Crystal	Theory	Remark	Thermochemical threshold energy at 0 K [eV]
the gas-phase ion-pair formation e⁻ + BBr2I → BBr2⁺ + I⁻ + e⁻	r2SCAN-D4//ωB97X-D3(BJ)	not checked against measurements	7.50